We ran optB86b-vdW on a sliding vdW homobilayer of InSe (0° twist, initial stacking AbbA BccB, final stacking AbbA CaaC) (compressive normal stress of 8 GPa across the layers, letters run bottom to top, capital letters denote anions) (remark: the same calculation in r2SCAN+rVV10 missed its lab check; sensitive to the choice of valence shells) and found that its shear domain wall thickness in the FK model is 1.40 nm. When AP-stacked bilayer PtS$_2$ along the sliding path from AbC AcB to AbC BaC (biaxial strain of -2%, stacking sequence read from the bottom up, capital letters denote anions) is calculated with DFT-LDA (remark: the same calculation in r2SCAN+rVV10 missed its lab check), the shear domain wall thickness in the FK model is 2.69 nm. We ran optB86b-vdW on a two-quintuple-layer α-In$_2$Se$_3$ slab (tetrahedral sides away from the van der Waals gap) during interlayer slip from AbBcA-BaCcB to AbBcA-CbAaC (stacking notation starts at the bottom, capitals mark anions) (remark: the same calculation in r2SCAN+rVV10 missed its lab check; a layer's own planes slip at some shifts, so it may keep its form only by symmetry; sensitive to the choice of valence shells) and found that its shear domain wall thickness in the FK model is 3.19 nm. We ran rev-vdW-DF2 on a parallel bilayer of MoS2 sliding from AbA BcB to AbA CaC stacking (at -2% biaxial strain, sites lettered from the bottom, anions in capitals) (remark: the same calculation in r2SCAN+rVV10 missed its lab check; sensitive to the choice of valence shells) and found that its shear domain wall thickness in the FK model is 4.16 nm.